DFT results

PBE gives moissanite-6H (SiC) (P63mc (form 1) before relaxation) (remark: doubtful: it includes the strain energy of another functional's geometry) an energy relative to the P3m1 structure of -0.39 meV/atom.